DFT results

Calculations on ScHf<sub>6</sub>Zr (No. 38) with r²SCAN yield a worst-axis resistivity scaling figure of merit ρ<sub>0</sub> × λ of 17.2 ×10⁻¹⁶ Ω m².
With r²SCAN, we obtain for TiNb<sub>2</sub>Ir<sub>5</sub> (No. 55) a worst-axis resistivity scaling figure of merit ρ<sub>0</sub> × λ of 23.4 ×10⁻¹⁶ Ω m².